- MgMnVS4 in Imm2: r2SCAN V_zz(Mn) -1.11 ×10²¹ V/m², (V_xx − V_yy)/V_zz at the Mn site 0.64, magnitude of the Mn quadrupole coupling constant 8.88 MHz, highest-frequency Mn NQR line 2.50 MHz, V_zz(V) -2.05 ×10²¹ V/m², (V_xx − V_yy)/V_zz at the V site 0.39
- monoclinic Ti5NbC4 in C2/m: r2SCAN formation enthalpy -0.80 eV atom⁻¹
- monoclinic C12H6Br4O4S in C2/c: r²SCAN+rVV10 shifted to the HSE06 gap RI at 589 nm (31° from the c axis) 1.84, b-axis refractive index at 589 nm 1.87, refractive index at 589 nm in a direction 28° from the a axis 2.09
- monoclinic CsAu(SO4)2 in P2_1/c: HSE06 calculated minimum vertical gap between the valence and conduction bands 3.42 eV, calculated electronic band gap E_g with SOC included 3.49 eV, calculated lowest direct energy gap with spin–orbit effects 3.49 eV